Calculated properties

| compound | system | method | remark | result |
|---|---|---|---|---|
| surface reaction CHCHCHC_ads → CCHCHC_ads + H_ads on single-crystal Co(0001) | - | RPBE//rev-vdW-DF2 | - | reaction barrier measured from the adsorbed reactant 0.50 eV |
| formation of cyclo[CCHCHCHCHCH]* and H* from C6H6* on the (211) surface of Rh | - | rev-vdW-DF2 | this method missed its lab check | reaction barrier measured from the adsorbed reactant 0.89 eV; saddle-point energy with respect to the gaseous reactant -1.66 eV |
| surface reaction CHCHCHCHCCHC_ads → CCHCHCHCCHC_ads + H_ads on single-crystal Ni(111) | - | r²SCAN+rVV10//rev-vdW-DF2 | the same calculation in rev-vdW-DF2 missed its lab check | reaction barrier measured from the adsorbed reactant 0.49 eV |
| surface reaction CH3C(N)CHO_ads → CH3C(N)CO_ads + H_ads on single-crystal Cu(111) | - | rev-vdW-DF2 | this method missed its lab check | reaction barrier measured from the adsorbed reactant 1.02 eV |
| NH3(ads) → NH2(ads) + H(ads) on hexagonal MoSi2(10-11) (Si termination) | - | optB88-vdW//rev-vdW-DF2 | the same calculation in rev-vdW-DF2 missed its lab check | reaction barrier measured from the adsorbed reactant 0.88 eV; saddle-point energy with respect to the gaseous reactant -0.03 eV |
| transfer of one hydrogen atom from HCOOH* to the surface, leaving HCOO*, on Ru(0001) initially covered with 1.3 EtCp groups/nm² | supercell area of 1.59 nm² | r²SCAN+rVV10//rev-vdW-DF2 | the same calculation in rev-vdW-DF2 missed its lab check on clean surfaces' barriers | reaction barrier measured from the adsorbed reactant 0.14 eV; activation energy of the reverse reaction from the separately adsorbed products 1.56 eV |
| surface reaction CH2C_ads → CH2_ads + C_ads at the Al/Rh-terminated (110) surface of RhAl | - | RPBE//rev-vdW-DF2 | - | reaction barrier measured from the adsorbed reactant 2.21 eV |
| surface reaction CH3_ads → CH2_ads + H_ads on single-crystal Ir(211) | - | rev-vdW-DF2 | this method missed its lab check | reaction barrier measured from the adsorbed reactant 0.16 eV |
| SiBr4_ad → SiBr3_ad + Br_ad on TiSi2(021) (C49 phase, Si termination, axes b > c > a) | - | rev-vdW-DF2 | this method missed its lab check | reaction barrier measured from the adsorbed reactant 0.19 eV; saddle-point energy with respect to the gaseous reactant -0.26 eV |
| dissociation of adsorbed SiBrN(CH3)2 into SiN(CH3)2* and Br* on Si-terminated Mo3Si(110) | - | RPBE//rev-vdW-DF2 | the top lies below the separated reactants or products | reaction barrier measured from the adsorbed reactant 0.23 eV |
| reaction Ta(N(CH3)2)2(NH2)* → Ta(N(CH3)2)2* + NH2* on N-terminated ε-TaN(10-11) | - | rev-vdW-DF2 | this method missed its lab check | reaction barrier measured from the adsorbed reactant 0.73 eV |
| *CCN → *C2 + *N on the Al/Ni-terminated NiAl(110) facet | - | rev-vdW-DF2 | this method missed its lab check | reaction barrier measured from the adsorbed reactant 1.88 eV |
| surface reaction CH2CH_ads → CH2C_ads + H_ads on single-crystal Mo(111) | - | r²SCAN+rVV10//rev-vdW-DF2 | the same calculation in rev-vdW-DF2 missed its lab check | reaction barrier measured from the adsorbed reactant 0.33 eV |
| the reaction MoNBr3* → MoNBr2* + Br* on Mo/N-terminated β-Mo2N(001) | - | optB88-vdW//rev-vdW-DF2 | the same calculation in rev-vdW-DF2 missed its lab check; the barrier may be far too high, as the path may not begin at the reactant's lowest pose | reaction barrier measured from the adsorbed reactant 0.31 eV |
| surface reaction CNH2(a) → CNH(a) + H(a) on the Si termination of TiSi(210) (unit cell axes b < c < a) | - | rev-vdW-DF2 | this method missed its lab check | reaction barrier measured from the adsorbed reactant 1.11 eV |
| the reaction Al(C2H5)2(hfac)* → Al(C2H5)2* + hfac* on Al-terminated θ-CuAl2(001) | hfac: hexafluoroacetylacetonate | RPBE//rev-vdW-DF2 | the barrier may be too low, as DFT didn't follow the whole path; DFT didn't follow the whole path | reaction barrier measured from the adsorbed reactant 1.06 eV; saddle-point energy with respect to the gaseous reactant 0.52 eV |
| c-[CCHCH(O)CHCH]* → CHCH(O)CHCHC* on W(110) | - | rev-vdW-DF2 | this method missed its lab check | reaction barrier measured from the adsorbed reactant 0.44 eV |
| *Hf(NH)Cl3 → *HfNCl3 + *H on the Hf/N-terminated HfN(100) facet | - | RPBE//rev-vdW-DF2 | the program warned about an electronic state | reaction barrier measured from the adsorbed reactant 1.86 eV |
| SiHN(CH3)2* → SiN(CH3)2* + H* on Ru/Si-terminated RuSi(110) with the CsCl structure | - | r²SCAN+rVV10//rev-vdW-DF2 | the same calculation in rev-vdW-DF2 missed its lab check | reaction barrier measured from the adsorbed reactant 0.36 eV |
| the reaction O2* → 2 O* on Co/Si-terminated CoSi(100) | - | optB88-vdW//rev-vdW-DF2 | the same calculation in rev-vdW-DF2 missed its lab check; it probably has a faster way to split | reaction barrier measured from the adsorbed reactant 0.09 eV; saddle-point energy with respect to the gaseous reactant -2.31 eV |
| the reaction COH* → OH* + C* on Si-terminated PtSi(011) (axes b < a < c) | - | r²SCAN+rVV10//rev-vdW-DF2 | the same calculation in rev-vdW-DF2 missed its lab check; the surface itself rearranges | reaction barrier measured from the adsorbed reactant 1.51 eV |
| reaction chain-C6* → CCCCC* + C* on Al/Sc-terminated Al3Sc(111) | chain-C6: a chain of bare carbon atoms | r²SCAN+rVV10//rev-vdW-DF2 | the same calculation in rev-vdW-DF2 missed its lab check; the surface itself rearranges | reaction barrier measured from the adsorbed reactant 1.45 eV |
| transfer of one I atom from adsorbed cyclo[CH(SiI2)CHCHCHCH] to the surface, giving cyclo[CH(SiI)CHCHCHCH]*, on the silicon-terminated (111) facet of CoSi2 | - | RPBE//rev-vdW-DF2 | the saddle has no imaginary mode on a rigid slab; the top lies below the separated reactants or products | reaction barrier measured from the adsorbed reactant -0.04 eV |
| reaction Ti(C6H6)* → Ti(cyclo[CCHCHCHCHCH])* + H* on N/Ti-terminated TiN(100) | - | RPBE//rev-vdW-DF2 | - | reaction barrier measured from the adsorbed reactant 1.75 eV |